Calculated properties

[r2SCAN] polar orthorhombic (Pca21) Hf0.5Zr0.5O2 with La on 3.12% of the cation sites, Ga on 3.12% of the cation sites and compensating vacancies on 1.56% of the O sites, stress-free, one quasi-random Hf15Zr15LaGaO63 cell, single domain, axis 1 the long one and 3 along the polarization as counted from fluorite (remark: not checked against measurements): piezoelectric constant d33 = -2.3 pm/V, piezoelectric constant d31 = -3.0 pm/V, piezoelectric constant d32 = -3.0 pm/V, piezoelectric constant d15 = -2.8 pm/V, piezoelectric constant d24 = 6.2 pm/V, piezoelectric constant d33,f of a clamped film (along c) = -4.09 pm/V
[r2SCAN+rVV10] polar orthorhombic (Pca21) Hf0.5Zr0.5O2 with Sn on 18.8% of the cation sites, stress-free, one quasi-random Hf13Zr13Sn6O64 cell, single domain, axis 1 the long one and 3 along the polarization as counted from fluorite (remark: not checked against measurements; uncertain, as one strain is very soft): piezoelectric constant d33 = -6.1 pm/V, piezoelectric constant d31 = -15.9 pm/V, piezoelectric constant d32 = -0.9 pm/V, piezoelectric constant d15 = -9.1 pm/V, piezoelectric constant d24 = 3.4 pm/V
[PBEsol] Tb-doped polar orthorhombic Hf0.5Zr0.5O2 (Pca2₁) with Tb on 12.5% of cation sites and charge-compensating vacancies on 3.12% of O sites, cell and ions relaxed to zero stress, single Hf14Zr14Tb4O62 SQS cell, single-domain state, 1 along the long axis, 3 along P measured from the fluorite phase (remark: not checked against measurements; functionals disagree widely): piezoelectric constant d33 = -1.3 pm/V, piezoelectric constant d33,f of a clamped film (along c) = -1.67 pm/V
[PBEsol] polar orthorhombic (Pca21) ZrO2 with Ce on 6.25% of the cation sites, stress-free, one quasi-random Zr30Ce2O64 cell, single domain, axis 1 the long one and 3 along the polarization as counted from fluorite (remark: not checked against measurements): piezoelectric constant d33 = -2.9 pm/V, piezoelectric constant d31 = -2.0 pm/V, piezoelectric constant d32 = -3.1 pm/V, piezoelectric constant d15 = -2.7 pm/V, piezoelectric constant d24 = 9.8 pm/V, piezoelectric constant d33,f of a clamped film (along c) = -4.66 pm/V
[r2SCAN] wurtzite Ga0.75Sc0.25N with Al on 50% of the cation sites, stress-free, one quasi-random Al24Sc12Ga12N48 cell, single domain (remark: the same calculation in r2SCAN+rVV10 missed its lab check): piezoelectric constant d33 = 11.5 pm/V, piezoelectric constant d31 = -4.4 pm/V, piezoelectric constant d15 = -2.7 pm/V, piezoelectric constant d33,f of a clamped film (along c) = 7.40 pm/V
[LDA] Hf0.5Zr0.5O2 (polar orthorhombic, No. 29) doped with In and Nb on 12.5% and 12.5% of the cation sites respectively, cell and ions relaxed to zero stress, single Hf12Zr12In4Nb4O64 SQS cell, single-domain state, 1 along the long axis, 3 along P measured from the fluorite phase (remark: not checked against measurements): piezoelectric constant d33 = -3.1 pm/V, piezoelectric constant d31 = -3.7 pm/V, piezoelectric constant d32 = -1.8 pm/V, piezoelectric constant d15 = -3.2 pm/V, piezoelectric constant d24 = 8.6 pm/V, piezoelectric constant d33,f of a clamped film (along c) = -4.88 pm/V
[LDA] polar orthorhombic Hf0.25Zr0.75O2 (space group 29) with a cation-site Ce fraction of 3.12%, cell and ions relaxed to zero stress, single Zr24Hf7CeO64 SQS cell, single-domain state, 1 along the long axis, 3 along P measured from the fluorite phase (remark: not checked against measurements): piezoelectric constant d33 = -3.6 pm/V, piezoelectric constant d31 = -0.7 pm/V, piezoelectric constant d32 = -2.6 pm/V, piezoelectric constant d15 = -1.7 pm/V, piezoelectric constant d24 = 8.7 pm/V, piezoelectric constant d33,f of a clamped film (along c) = -4.80 pm/V
[LDA] ZrO2 (polar orthorhombic, No. 29) doped with Sr and W on 3.12% and 3.12% of the cation sites respectively, cell and ions relaxed to zero stress, single Zr30SrWO64 SQS cell, single-domain state, 1 along the long axis, 3 along P measured from the fluorite phase (remark: not checked against measurements): piezoelectric constant d33 = -3.9 pm/V, piezoelectric constant d31 = -1.8 pm/V, piezoelectric constant d32 = -2.5 pm/V, piezoelectric constant d15 = -2.1 pm/V, piezoelectric constant d24 = 9.8 pm/V, piezoelectric constant d33,f of a clamped film (along c) = -5.43 pm/V
[HSE06] wurtzite AlN co-doped with Ca (16.7% of cation sites) and Ti (16.7% of cation sites), single-domain, fully relaxed Al32Ca8Ti8N48 supercell, one special quasi-random structure (remark: the same calculation in r2SCAN+rVV10 missed its lab check): piezoelectric constant d33 = 9.0 pm/V, piezoelectric constant d31 = -3.9 pm/V, piezoelectric constant d15 = -3.1 pm/V, piezoelectric constant d33,f of a clamped film (along c) = 5.42 pm/V
[r2SCAN+rVV10] polar orthorhombic (Pca21) Hf0.5Zr0.5O2 with In on 12.5% of the cation sites and Ta on 12.5% of the cation sites, stress-free, one quasi-random Hf12Zr12In4Ta4O64 cell, single domain, axis 1 the long one and 3 along the polarization as counted from fluorite (remark: not checked against measurements): piezoelectric constant d33 = -2.6 pm/V, piezoelectric constant d31 = -5.5 pm/V, piezoelectric constant d32 = -1.6 pm/V, piezoelectric constant d15 = -4.0 pm/V, piezoelectric constant d24 = 7.0 pm/V, piezoelectric constant d33,f of a clamped film (along c) = -4.54 pm/V
[LDA] polar orthorhombic (space group No. 29) Hf0.5Zr0.5O2 co-substituted with La (6.25% of cation sites) and Ge (3.12% of cation sites) plus compensating O-site vacancies (1.56% of O sites), cell and ions relaxed to zero stress, single Zr15Hf14La2GeO63 SQS cell, single-domain state, 1 along the long axis, 3 along P measured from the fluorite phase (remark: not checked against measurements): piezoelectric constant d33 = -3.0 pm/V, piezoelectric constant d31 = 0.4 pm/V, piezoelectric constant d32 = -2.2 pm/V, piezoelectric constant d15 = 0.4 pm/V, piezoelectric constant d24 = 11.4 pm/V, piezoelectric constant d33,f of a clamped film (along c) = -3.65 pm/V
[r2SCAN+rVV10] polar orthorhombic ZrO2 (space group 29) with a cation-site Si fraction of 3.12%, cell and ions relaxed to zero stress, single Zr31SiO64 SQS cell, single-domain state, 1 along the long axis, 3 along P measured from the fluorite phase (remark: not checked against measurements): piezoelectric constant d33 = -2.9 pm/V, piezoelectric constant d31 = -4.0 pm/V, piezoelectric constant d32 = -3.4 pm/V, piezoelectric constant d15 = -5.5 pm/V, piezoelectric constant d24 = 12.9 pm/V, piezoelectric constant d33,f of a clamped film (along c) = -4.96 pm/V
[r2SCAN+rVV10] La-doped wurtzite Zn0.67Mg0.33O with La on 8.33% of cation sites and charge-compensating vacancies on 4.17% of cation sites, single-domain, fully relaxed Zn26Mg16La4O48 supercell, one special quasi-random structure (remark: this method missed its lab check): piezoelectric constant d33 = 19.6 pm/V, piezoelectric constant d31 = -9.4 pm/V, piezoelectric constant d15 = -24.7 pm/V, piezoelectric constant d33,f of a clamped film (along c) = 8.98 pm/V
[PBEsol] wurtzite AlN co-doped with Mg (25% of cation sites) and Ta (12.5% of cation sites), single-domain, fully relaxed Al30Mg12Ta6N48 supercell, one special quasi-random structure (remark: the same calculation in r2SCAN+rVV10 missed its lab check): piezoelectric constant d33 = 16.4 pm/V, piezoelectric constant d31 = -5.8 pm/V, piezoelectric constant d15 = -3.4 pm/V, piezoelectric constant d33,f of a clamped film (along c) = 10.27 pm/V
[r2SCAN] wz-AlN with a cation-site B concentration of 6.25%, single-domain, fully relaxed Al45B3N48 supercell, one special quasi-random structure (remark: the same calculation in r2SCAN+rVV10 missed its lab check): piezoelectric constant d33 = 4.5 pm/V, piezoelectric constant d31 = -1.8 pm/V, piezoelectric constant d15 = -1.9 pm/V, piezoelectric constant d33,f of a clamped film (along c) = 3.49 pm/V
[HSE06] wurtzite GaN co-doped with Mg on 4.17% of cation sites and O on 4.17% of anion sites, single-domain, fully relaxed Ga46Mg2N46O2 supercell, one special quasi-random structure (remark: the same calculation in r2SCAN+rVV10 missed its lab check): piezoelectric constant d33 = 2.9 pm/V, piezoelectric constant d31 = -1.5 pm/V, piezoelectric constant d15 = -3.1 pm/V, piezoelectric constant d33,f of a clamped film (along c) = 2.12 pm/V